r2SCAN+rVV10 predicts that the reaction B-C + H2O → B-OH + H-C of one molecule with one B-C bond in Si28B24N54C8H10 model of amorphous SiBCN with 8 at.% hydrogen (at one 1.64 Å bond picked for a low transition state and for a low product, with the attacked B bonded to 1 N and 2 C, and the leaving C to 2 B and 2 Si at angles of 91°, 117° and 121° to the bond, in the product) (remark: the glass is a bond-switching model; the molecule splits at another bond first) has a Bader charge of the attacked B of 2.14 e, a Bader charge of the leaving C of -2.04 e, a Bader charge of the molecule's O of -1.47 e and a Bader charge of the transferred H of 0.02 e.
r2SCAN+rVV10 predicts that the reaction B-O + H2O → B-OH + H-O of one molecule with one B-O bond in Si30B8O72 glass (a borosilicate with cation ratio B:Si = 4:15) (at one 1.36 Å bond picked as typical, with the attacked B bonded to 3 O, and the leaving O to 1 B and 1 Si at an angle of 150° to the bond, at the transition state) (remark: the glass is a bond-switching model) has a Bader charge of the attacked B of 2.44 e, a Bader charge of the leaving O of -1.53 e, a Bader charge of the molecule's O of -1.36 e and a Bader charge of the transferred H of 0.65 e.
r2SCAN+rVV10 gives the reaction B-O + H2 → B-H + H-O of one molecule with one B-O bond in borophosphosilicate glass with three B and two P to 14 Si (modelled as Si28B6P4O75) (at one 1.35 Å bond picked as typical, with the attacked B bonded to 3 O, and the leaving O to 1 B and 1 Si at an angle of 142° to the bond, before the molecule comes) (remark: the glass is a bond-switching model) a Bader charge of the attacked B of 2.43 e and a Bader charge of the leaving O of -1.62 e.